DFT results

Crystal  Space group  System  Functional  Remark  Defect pairing energy (negative when pairing is favourable) [eV]
Zr<sub>10</sub>Ti<sub>2</sub>PdIn<sub>3</sub>  Pmm2  distant pair  r2SCAN+SOC  doubtful: it includes the strain energy of another functional's geometry  -0.085
Al<sub>4</sub>GaB<sub>7</sub>P<sub>12</sub>  P3m1  middle dopant–dopant configuration  B3PW91  doubtful: it includes the strain energy of another functional's geometry  -0.553
Hf<sub>6</sub>Ta<sub>4</sub>Ga<sub>5</sub>Ge  C2  middle dopant–dopant configuration  r2SCAN+D3(BJ)-ATM+SOC  doubtful: it includes the strain energy of another functional's geometry  0.044
Zr<sub>6</sub>Si<sub>2</sub>O<sub>15</sub>F  Cm  distant pair  optB88-vdW  doubtful: it includes the strain energy of another functional's geometry  -0.883
Ba<sub>4</sub>Te<sub>2</sub>PS<sub>7</sub>  P1  distant pair  r2SCAN+rVV10  doubtful: the reference from which the result counts may be unsound  -2.296
Sn<sub>3</sub>Ge<sub>6</sub>Si<sub>14</sub>P  P1  near configuration  PET-OMat-S (machine-learned potential)  -  1.011
Fe<sub>8</sub>NiGa<sub>3</sub>  P-1  middle dopant–dopant configuration  DFT-HSE06  doubtful: it includes the strain energy of another functional's geometry  -0.675
Ti<sub>16</sub>Cu<sub>2</sub>Ag<sub>9</sub>  Fmm2  middle dopant–dopant configuration  DFT-HSE06  doubtful: it includes the strain energy of another functional's geometry  -0.058
K3Ag3Os3I2Cl16  P1  middle pair  MACE-MPA-0 (machine-learned potential)  -  -0.014
Mg<sub>2</sub>Cd<sub>2</sub>Zn<sub>4</sub>AsTe<sub>7</sub>  Cm  middle dopant–dopant configuration  MACE-MPA-0 (machine-learned potential)  -  0.351
Na<sub>6</sub>Np<sub>2</sub>O<sub>7</sub>N  Cmmm  near configuration  DFT-r2SCAN  doubtful: it includes the strain energy of another functional's geometry  0.215
Ti7PtC5  Cm  close pair  PET-OMat-S (machine-learned potential)  -  0.946
Hg<sub>2</sub>Zn<sub>6</sub>SeS<sub>7</sub>  Cm  near configuration  r2SCAN+SOC  doubtful: it includes the strain energy of another functional's geometry  0.070
Ir<sub>4</sub>Rh<sub>2</sub>Co<sub>2</sub>Al<sub>7</sub>Ga  R-3m  distant pair  PET-OMAD-S (machine-learned potential)  doubtful: the cell, or its vacuum, may be too small for this result  0.005
Hg<sub>2</sub>B<sub>23</sub>P<sub>10</sub>As<sub>10</sub>Sb<sub>5</sub>  P1  middle dopant–dopant configuration  SOGGA  doubtful: it includes the strain energy of another functional's geometry  -0.660
Mg<sub>19</sub>Sn<sub>2</sub>In<sub>3</sub>  P1  near configuration  DFT-r2SCAN  doubtful  0.173